Calculated properties

At the r2SCAN meta-GGA level, SrCdSi (P63/mmc, hexagonal) (same cell size and shape as SrAgSi) shows a resistivity ρ at 300 K of 99 μΩ cm.